{"formula": "Y2Co3Si5", "sg": "C2/c", "xc": "r²SCAN", "density [g/cm³]": 5.62, "energy above competing phases [meV/atom]": -8, "cohesive energy [eV/atom]": 5.28, "states at Fermi level [per eV per atom]": 0.39}
{"formula": "GaRuO₄", "sg": "I4₁md", "xc": "r²SCAN", "density [g/cm³]": 6.30, "energy above competing phases [meV/atom]": 4, "cohesive energy [eV/atom]": 4.88}
{"formula": "YSeS", "sg": "Immm", "xc": "r²SCAN", "density [g/cm³]": 4.62, "energy above competing phases [meV/atom]": 18, "cohesive energy [eV/atom]": 5.13}
{"formula": "SrNb4O6", "sg": "P4/mmm", "xc": "r²SCAN", "density [g/cm³]": 6.54, "energy above competing phases [meV/atom]": 5, "cohesive energy [eV/atom]": 6.69, "states at Fermi level [per eV per atom]": 0.21}
{"formula": "YS₂ (yttrium disulfide)", "sg": "P2₁/c", "xc": "r²SCAN", "density [g/cm³]": 4.19, "energy above competing phases [meV/atom]": 17, "cohesive energy [eV/atom]": 5.33, "experiment": "YS2 (phase not stated): density = 4.35 g/cm³ (x-ray)"}
{"formula": "CaMgAg", "sg": "Pnma", "xc": "r2SCAN+rVV10", "density [g/cm³]": 3.89, "energy above competing phases [meV/atom]": -18, "cohesive energy [eV/atom]": 2.65, "states at Fermi level [per eV per atom]": 0.49}
{"formula": "RbSn₃As₃", "sg": "Pnma", "xc": "r2SCAN+rVV10", "density [g/cm³]": 5.28, "energy above competing phases [meV/atom]": -46, "cohesive energy [eV/atom]": 3.25}
{"formula": "Sc2TcSi2", "sg": "P4/mbm", "xc": "r²SCAN", "density [g/cm³]": 4.87, "energy above competing phases [meV/atom]": 2, "cohesive energy [eV/atom]": 5.55, "states at Fermi level [per eV per atom]": 0.46}